Calculated properties

formula, space group, theory, remark, result, measured
dhcp Pd, -, GGA-PBEsol, -, elastic stiffness constant C13 153.3 GPa; elastic stiffness constant C33 304.1 GPa; elastic stiffness constant C44 42.04 GPa; Voigt-Reuss-Hill Poisson ratio ν_VRH 0.396; polycrystalline longitudinal sound velocity 4.671 km s⁻¹; vt (polycrystal) 1.940 km s⁻¹, "Pd (Fm-3m): Poisson's ratio = 0.39 (296 K, annealed), longitudinal speed of sound = 4372 m/s, or 4.372 km/s (polycrystal, 293 K); Pd (cubic, Fm-3m): transverse speed of sound = 2.005 km/s (0 K)"
ScPb2SbS6, Fm-3m, PET-MAD-S 1.6 (machine-learned potential), without LO-TO splitting, ω_max(Γ) 423 cm^-1, -